DFT results

At the DD-r2SCAN + one-dimensional multiphonon theory with HSE06 coupling level, the complex formed by a substitutional N impurity at the O site and a vacancy on the O sublattice in β-Ga2O3 (C2/m) (on the O site with 4 Ga neighbours at a mean 2.01 Å and the O site with 3 Ga neighbours at a mean 1.87 Å, net spin 1 μB at charge 0 and 0 μB at charge -1, in a metastable form at charge 0) (remark: one charge is never the lowest (negative U); the host also self-traps holes; from an extrapolated curve; other routes probably dominate; such values missed their lab check badly, and real capture can be far faster) shows a σ_p(T = 300 K) for direct multiphonon capture of a hole at a defect of charge -1 of 3.6e-21 cm². At the HISS + one-dimensional multiphonon theory with HSE06 coupling level, a vacancy on the O sublattice in theta-Al2O3 (on the O site with 3 Al neighbours at a mean 1.79 Å, net spin 1 μB at charge +1 and 0 μB at charge 0, in a metastable form at charge +1) (remark: one charge is never the lowest (negative U); other routes probably dominate; such values missed their lab check badly, and real capture can be far faster) shows an electron trapping cross-section at 300 K, direct multiphonon mechanism, trap charge +1 before capture of 5.8e-22 cm². At the HISS + one-dimensional multiphonon theory with HSE06 coupling level, Cd on Ga's site next to a vacancy of Ga in wurtzite GaN (P63mc) (net spin 2 μB at charge +2 and 1 μB at charge +1) (remark: the same atoms are lower as another defect; such values missed their lab check badly, and real capture can be far faster) shows a σ_p(T = 300 K) for direct multiphonon capture of a hole at a defect of charge +1 of 2.2e-18 cm². At the DD-r2SCAN + one-dimensional multiphonon theory with HSE06 coupling level, a substitutional Zn impurity at the Zr site in monoclinic O2Zr (P2_1/c) (net spin 1 μB at charge -1 and 0 μB at charge -2) (remark: one charge is never the lowest (negative U); the carrier changes its orbital on the way; the host also self-traps holes; from an extrapolated curve; other routes probably dominate; such values missed their lab check badly, and real capture can be far faster) shows a σ_p(T = 300 K) for direct multiphonon capture of a hole at a defect of charge -2 of 8e-15 cm².